Simulation summary

crystal, case, theory, remark, result
"gallium zinc oxide (amorphous, 5 Ga per 1 Zn)", "Ga atom (bonded to 5 O; 3.82 Å from the defect) at interstitial H (charge -1; as a hydroxyl; nearest metals Zn at 2.5 Å, Ga at 2.5 Å, Ga at 2.5 Å, Ga at 2.6 Å and Ga at 2.8 Å)", HSE06 on r2SCAN geometries, such values missed their lab check; a learned potential made the glass; metals trap two of the electrons; includes a lasting rearrangement of the glass, quadrupole coupling C_Q of ⁷¹Ga 11.6 MHz
amorphous Ga2O3, "Ga atom (bonded to 5 O; 3.41 Å from the defect) at an O vacancy (charge +2; the missing O was bonded to 3 Ga; nearest metals Ga at 1.6 Å, Ga at 2.1 Å, Ga at 2.2 Å, Ga at 3.1 Å and Ga at 3.3 Å)", r2SCAN, such values missed their lab check; a learned potential made the glass; includes a lasting rearrangement of the glass, quadrupole coupling C_Q of ⁷¹Ga 23.5 MHz; field-gradient asymmetry η 0.27
amorphous In-Ga oxide (In:Ga = 1:5), "Ga atom (bonded to 4 O; 2.62 Å from the defect) at interstitial H (charge -1; as H on metal; nearest metals Ga at 1.6 Å, Ga at 1.9 Å, Ga at 2.6 Å, Ga at 2.9 Å and Ga at 3.0 Å)", HSE06 on r2SCAN geometries, such values missed their lab check; a learned potential made the glass; usually not the lowest form at this charge, quadrupole coupling C_Q of ⁷¹Ga -12.8 MHz
amorphous indium gallium zinc oxide with an atomic ratio of In:Ga:Zn = 1:4:1, "Ga atom (bonded to 5 O; to 6 O without the defect; 3.65 Å from the defect) at an O vacancy holding one H (charge +1; as H on metal; the missing O was bonded to 1 In, 2 Ga and 1 Zn; nearest metals Ga at 1.8 Å, In at 2.3 Å, Ga at 2.8 Å, Zn at 2.9 Å and Zn at 3.2 Å)", r2SCAN, such values missed their lab check; a learned potential made the glass, quadrupole coupling C_Q of ⁷¹Ga 19.4 MHz; field-gradient asymmetry η 0.37